Computed values

With LDA (VWN), we obtain for NbMnO4 (space group Cmmm) (remark: not the ground state) a computed band gap Eg of 0.00 eV.